Simulation summary

formula; space group; functional; result
Sb2 Se6 Ti1 Tl2; C2/m; r2SCAN+rVV10; "hole mass (at 6° from a) 0.11 m_e; hole mass (along b) 0.30 m_e; hole mass (at 6° from the normal to the ab plane) 0.54 m_e"
C22H36N4O8; P-1; r2SCAN+rVV10; formation energy -0.31 eV per atom